r2SCAN + spin-orbit coupling predicts that SrZrSi2O7 (space group C2, #5) has an energy separation of the spin-split valence bands of 0.00 meV, a spin splitting of the conduction band of 0.00 meV and a spin-splitting strength α in the conduction band of 0.07 eV Å.

r2SCAN + spin-orbit coupling gives FrRb5Zn2O5 (space group Cm) an energy separation of the spin-split valence bands of 1 meV, a spin splitting of the conduction band of 1 meV and a spin-splitting strength α in the conduction band of 0.13 eV Å.

r2SCAN + spin-orbit coupling gives Pb2(HF2)(PF6)F2 (space group P-1, #2) an energy separation of the spin-split valence bands of 0.00 meV, a k-linear spin-splitting coefficient of the valence band of 0.00 eV Å, a spin splitting of the conduction band of 0.00 meV and a spin-splitting strength α in the conduction band of 0.00 eV Å.

r2SCAN + spin-orbit coupling gives C32H34N4O10 (space group P-1, #2) an energy separation of the spin-split valence bands of 0.00 meV, a k-linear spin-splitting coefficient of the valence band of 0.00 eV Å, a spin splitting of the conduction band of 0.00 meV and a spin-splitting strength α in the conduction band of 0.00 eV Å.

r2SCAN + spin-orbit coupling gives RbAs4O6At (space group P6/mmm, #191) an energy separation of the spin-split valence bands of 0.00 meV, a k-linear spin-splitting coefficient of the valence band of 0.00 eV Å, a spin splitting of the conduction band of 0.00 meV and a spin-splitting strength α in the conduction band of 0.00 eV Å.

r2SCAN + spin-orbit coupling predicts that Ba2P3 (space group P21/c, #14) has an energy separation of the spin-split valence bands of 0.00 meV, a k-linear spin-splitting coefficient of the valence band of 0.00 eV Å, a spin splitting of the conduction band of 0.00 meV and a spin-splitting strength α in the conduction band of 0.00 eV Å.

r2SCAN + spin-orbit coupling gives fluoborite (Mg3(BO3)F3) an energy separation of the spin-split valence bands of 0.00 meV, a k-linear spin-splitting coefficient of the valence band of 0.00 eV Å, a spin splitting of the conduction band of 0.00 meV and a spin-splitting strength α in the conduction band of 0.00 eV Å.

r2SCAN + spin-orbit coupling predicts that Cs2Al2O(PO4)2 (space group P-1, #2) has an energy separation of the spin-split valence bands of 0.00 meV, a k-linear spin-splitting coefficient of the valence band of 0.00 eV Å, a spin splitting of the conduction band of 0.00 meV and a spin-splitting strength α in the conduction band of 0.00 eV Å.

r2SCAN + spin-orbit coupling gives CsRbMoSe4 (space group P21/m, #11) an energy separation of the spin-split valence bands of 0.00 meV, a k-linear spin-splitting coefficient of the valence band of 0.00 eV Å, a spin splitting of the conduction band of 0.00 meV and a spin-splitting strength α in the conduction band of 0.00 eV Å.

r2SCAN + spin-orbit coupling gives MgWO4 (space group P2/c, #13) an energy separation of the spin-split valence bands of 0.00 meV, a k-linear spin-splitting coefficient of the valence band of 0.00 eV Å, a spin splitting of the conduction band of 0.00 meV and a spin-splitting strength α in the conduction band of 0.00 eV Å.

r2SCAN + spin-orbit coupling gives Na2CaPbF8 (space group Pmmm) an energy separation of the spin-split valence bands of 0.00 meV, a k-linear spin-splitting coefficient of the valence band of 0.00 eV Å, a spin splitting of the conduction band of 0.00 meV and a spin-splitting strength α in the conduction band of 0.00 eV Å.

r2SCAN + spin-orbit coupling predicts that K2Sn2Ge2O7 (space group P-3m1, #164) has an energy separation of the spin-split valence bands of 0.00 meV, a k-linear spin-splitting coefficient of the valence band of 0.00 eV Å, a spin splitting of the conduction band of 0.00 meV and a spin-splitting strength α in the conduction band of 0.00 eV Å.

r2SCAN + spin-orbit coupling gives TiIrZnAl (space group F-43m, #216) an energy separation of the spin-split valence bands of 0.00 meV and a spin splitting of the conduction band of 0.00 meV.

r2SCAN + spin-orbit coupling predicts that La2BiCuS5 (space group Pnma, #62) has an energy separation of the spin-split valence bands of 0.00 meV, a k-linear spin-splitting coefficient of the valence band of 0.00 eV Å, a spin splitting of the conduction band of 0.00 meV and a spin-splitting strength α in the conduction band of 0.00 eV Å.

r2SCAN + spin-orbit coupling gives C19H18N2 (space group P-1) an energy separation of the spin-split valence bands of 0.00 meV, a k-linear spin-splitting coefficient of the valence band of 0.00 eV Å, a spin splitting of the conduction band of 0.00 meV and a spin-splitting strength α in the conduction band of 0.00 eV Å.

r2SCAN + spin-orbit coupling gives BiIrCl6 (space group C2) an energy separation of the spin-split valence bands of 360 meV and a spin splitting of the conduction band of 130 meV.

r2SCAN + spin-orbit coupling predicts that Ca2ZnSb2 (space group Pnma, #62) has an energy separation of the spin-split valence bands of 0.00 meV, a k-linear spin-splitting coefficient of the valence band of 0.00 eV Å, a spin splitting of the conduction band of 0.00 meV and a spin-splitting strength α in the conduction band of 0.00 eV Å.

r2SCAN + spin-orbit coupling predicts that Rb2WO4 (space group C2/m, #12) has an energy separation of the spin-split valence bands of 0.00 meV, a k-linear spin-splitting coefficient of the valence band of 0.00 eV Å, a spin splitting of the conduction band of 0.00 meV and a spin-splitting strength α in the conduction band of 0.00 eV Å.

r2SCAN + spin-orbit coupling gives Cs2NaTlBr6 (space group Fm-3m, #225) an energy separation of the spin-split valence bands of 0.00 meV, a k-linear spin-splitting coefficient of the valence band of 0.00 eV Å, a spin splitting of the conduction band of 0.00 meV and a spin-splitting strength α in the conduction band of 0.00 eV Å.

r2SCAN + spin-orbit coupling predicts that SrAs (space group Immm) has an energy separation of the spin-split valence bands of 0.00 meV, a k-linear spin-splitting coefficient of the valence band of 0.00 eV Å, a spin splitting of the conduction band of 0.00 meV and a spin-splitting strength α in the conduction band of 0.00 eV Å.

r2SCAN + spin-orbit coupling predicts that La2UO6 (space group Immm) has an energy separation of the spin-split valence bands of 0.00 meV, a k-linear spin-splitting coefficient of the valence band of 0.00 eV Å, a spin splitting of the conduction band of 0.00 meV and a spin-splitting strength α in the conduction band of 0.00 eV Å.

r2SCAN + spin-orbit coupling predicts that BaSn2O3 (space group Pnna, #52) has an energy separation of the spin-split valence bands of 0.00 meV, a k-linear spin-splitting coefficient of the valence band of 0.00 eV Å, a spin splitting of the conduction band of 0.00 meV and a spin-splitting strength α in the conduction band of 0.00 eV Å.

r2SCAN + spin-orbit coupling gives LiVN2 (space group I-42d, #122) an energy separation of the spin-split valence bands of 4 meV and a spin splitting of the conduction band of 0.00 meV.

r2SCAN + spin-orbit coupling gives C19H15NO2S (space group P-1, #2) an energy separation of the spin-split valence bands of 0.00 meV, a k-linear spin-splitting coefficient of the valence band of 0.00 eV Å, a spin splitting of the conduction band of 0.00 meV and a spin-splitting strength α in the conduction band of 0.00 eV Å.